Calculated properties

When Sc₃TeS₂ (P-3m1) (-1.5% (0001) biaxial strain) is calculated with r2SCAN+D3(BJ), the volume is 21.9 Å³/atom. When ordered Zr₀.₅Ti₀.₅Si₀.₇₅Ge₀.₂₅Te (Fmm2) is calculated with PBEsol, the volume is 19.8 Å³/atom. We ran MS1 on the ruthenium palladium antimonide RuPdSb (F-43m) and found that its volume is 18.2 Å³/atom. We ran PET-OMat-S (machine-learned potential) on ordered W₁.₅Mo₁.₅Pt (P-4m2) and found that its volume is 15.7 Å³/atom. We ran PBEsol on Ti₃Nb₃Pt₂ intermetallic (R32) and found that its volume is 16.1 Å³/atom. When TiBi2FeO6 (R-3) is calculated with PET-OMat-S (machine-learned potential), the volume is 13.0 Å³/atom. We ran PBEsol+D3 on ordered Sn₁.₅Si₁.₅Pb (P3m1) and found that its volume is 30.3 Å³/atom. We ran PBEsol on Lu2C (R-3m) and found that its volume is 19.9 Å³/atom.